DFT results

K4AgCl5 in I4, (110) surface, 13.5 Å film | HSE | surface energy: 0.21 J/m^2
Sr4Ba3 in I4/mmm, no. 139, (101) surface, t_film = 14.2 Å | GGA-PBEsol | surface energy: 0.40 J/m^2
AgRbC2 in P4/mmm, no. 123, (110) surface, t_film = 9.5 Å | PET-OMat-S (machine-learned potential) | surface energy: 0.10 J/m^2
AuCsF6 in R-3, no. 148, (11-20) surface, t_film = 8.0 Å | PET-MAD-S 1.6+D3(BJ) (machine-learned potential) | surface energy: 0.17 J/m^2
MnCoPtGa in F-43m, (110) surface, 8.4 Å film | GGA-PBEsol | surface energy: 1.93 J/m^2
Pb2SeTe in Pmn21, (100) surface, 11.1 Å film | GGA-PBEsol | surface energy: 0.39 J/m^2
Ga2Cu4Au5 in C2/m, no. 12, (100) surface, t_film = 8.5 Å | r²SCAN | surface energy: 1.17 J/m^2
Zn2NI in Pnma, no. 62, (100) surface, t_film = 9.5 Å | BEEF-vdW (remark: doubtful: it includes the strain energy of another functional's geometry) | surface energy: 0.53 J/m^2